DFT results

[r2SCAN] Li2ZnGeO4 (Pmn21): energy above the convex hull = 0.0 meV atom⁻¹, cohesive energy per atom = 4.53 eV per atom, ρ = 4.19 g/cm^3